Calculations on the (11-20) surface of Hg2SeTe (R3m) (6.9 Å film) with PBE yield a specific surface energy of 0.12 J/m^2. With PET-OMat-S (machine-learned potential), we obtain for the (11-20) surface of Zr2CS MAX phase (P63/mmc) (8.6 Å film) a specific surface energy of 2.06 J/m^2. With PBEsol, we obtain for the HfVN$_2$ (11$\bar{2}$0) surface (P$\bar{6}$m2) (7.4 Å film) (remark: doubtful: it includes the strain energy of another functional's geometry) a specific surface energy of 2.47 J/m^2. Calculations on the Ti$_2$CN (110) surface (P4/mmm) (8.6 Å film) with PBEsol (remark: doubtful: it includes the strain energy of another functional's geometry) yield a specific surface energy of 1.64 J/m^2. With r²SCAN, we obtain for the 2H-gallium monoarsenide (10$\bar{1}$0) surface (17.5 Å film) a specific surface energy of 0.62 J/m^2. As measured, GaAs (F-43m) has a surface energy of 0.73 J/m² (single crystal, (110) face, indentation bend fracture). With LDA, we obtain for the body-centered cubic molybdenum (111) surface (12.8 Å film) (remark: doubtful: it includes the strain energy of another functional's geometry) a specific surface energy of 3.61 J/m^2. Measurements on Mo (bcc, Im-3m) find a mean surface energy of 2.2 J/m². With PBE, we obtain for the InBPSb (11$\bar{2}$0) surface (P3m1) (5.9 Å film) a specific surface energy of 0.45 J/m^2. With PBE, we obtain for the (11-20) surface of AlGaN2 (P3m1) (4.8 Å film) a specific surface energy of 2.00 J/m^2. Calculations on the RuPdNiSi$_6$ (100) surface (I4mm) (7.8 Å film) with PBEsol (remark: doubtful: it includes the strain energy of another functional's geometry) yield a specific surface energy of 1.38 J/m^2. With PBE, we obtain for the PdNiSi$_2$ (010) surface (Pmc2$_1$) (11.7 Å film) (remark: doubtful: it includes the strain energy of another functional's geometry) a specific surface energy of 1.70 J/m^2. With PBEsol, we obtain for the ordered LiCl$_{0.5}$Br$_{0.5}$ (11$\bar{2}$0) surface (P3m1) (8.0 Å film) a specific surface energy of 0.20 J/m^2. With PET-MAD-S 1.6 (machine-learned potential), we obtain for the (110) surface of chalcopyrite BeSnAs2 (I-42d) (4.0 Å film) a specific surface energy of 0.71 J/m^2. With PBEsol, we obtain for the wurtzite aluminium arsenide (11$\bar{2}$0) surface (P6$_3$mc) (4.0 Å film) a specific surface energy of 0.66 J/m^2. With PBEsol, we obtain for the (100) surface of TaAsP (C2/m) (15.9 Å film) a specific surface energy of 1.83 J/m^2. With EAM (force field), we obtain for the L10 NiCu (110) surface (8.7 Å film) a specific surface energy of 1.68 J/m^2. Calculations on the ordered Zr$_{0.2}$Ti$_{0.8}$N (110) surface (I4/mmm) (6.4 Å film) with LDA yield a specific surface energy of 1.58 J/m^2. Calculations on the zinc orthogermanate (110) surface (I$\bar{4}$2d) (10.1 Å film) with PET-OMAD-S (machine-learned potential) yield a specific surface energy of 0.95 J/m^2. Calculations on the rock-salt scandium(III) nitride (110) surface (6.4 Å film) with PBE yield a specific surface energy of 2.48 J/m^2. With SevenNet-l3i5 (machine-learned potential), we obtain for the NiIn$_2$ (101) surface (I4/mcm) (10.5 Å film) a specific surface energy of 0.55 J/m^2. With PET-MAD-S 1.6 (machine-learned potential), we obtain for the (110) facet of metacinnabar (mercury(II) sulfide) (6.2 Å film) a specific surface energy of 0.28 J/m^2. Calculations on the PdNiGe (100) surface (P4/nmm) (5.4 Å film) with PBEsol yield a specific surface energy of 1.77 J/m^2. With EAM (force field), we obtain for the TaWMo$_2$ (110) surface (Fm$\bar{3}$m) (6.8 Å film) a specific surface energy of 2.29 J/m^2. Calculations on the α-cristobalite silicon(IV) oxide (001) surface (P4$_1$2$_1$2) (7.1 Å film) with rigid-ion Morse (force field) yield a specific surface energy of 2.27 J/m^2. When SiO2 (amorphous) is measured, the mean surface energy is 0.259 J/m² (296 K, surface enthalpy, dried precipitated silica gel, heat of solution calorimetry). Calculations on the AuCuSn$_2$ (11$\bar{2}$0) surface (P$\bar{6}$m2) (8.5 Å film) with r²SCAN (remark: doubtful: it includes the strain energy of another functional's geometry) yield a specific surface energy of 0.79 J/m^2. Calculations on the InAlO$_3$ (100) surface (C2/m) (18.9 Å film) with PBEsol yield a specific surface energy of 0.50 J/m^2. With PBEsol, we obtain for the Ga$_4$AlP$_4$As (11$\bar{2}$0) surface (R3m) (5.8 Å film) a specific surface energy of 0.90 J/m^2. Calculations on the cubic palladium diselenide (110) surface (6.6 Å film) with PBE yield a specific surface energy of 0.48 J/m^2. With PBEsol, we obtain for the HfTaN$_2$ (11$\bar{2}$0) surface (P$\bar{6}$m2) (4.5 Å film) a specific surface energy of 2.72 J/m^2. With PET-OMat-S (machine-learned potential), we obtain for the rubidium graphite (10$\bar{1}$0) surface (P6/mmm) (17.1 Å film) a specific surface energy of 2.44 J/m^2. Calculations on the PtNiTe$_2$ (10$\bar{1}$0) surface (P$\bar{3}$m1) (3.6 Å film) with optB88-vdW (remark: doubtful: it includes the strain energy of another functional's geometry) yield a specific surface energy of 0.61 J/m^2. With PW91, we obtain for the (100) surface of TaNbAsP (Imm2) (10.1 Å film) (remark: doubtful: it includes the strain energy of another functional's geometry) a specific surface energy of 2.35 J/m^2. With revTPSS, we obtain for the BAlP$_2$ (11$\bar{2}$0) surface (R3m) (8.8 Å film) (remark: doubtful: it includes the strain energy of another functional's geometry) a specific surface energy of 0.65 J/m^2.